r2SCAN gives AlZnCu₄ (space group Amm2, orthorhombic) (slab: large) (remark: −1.16 eV on another face) an atomic hydrogen adsorption energy minus CH₃ adsorption energy from the r²SCAN meta-GGA of -0.94 eV.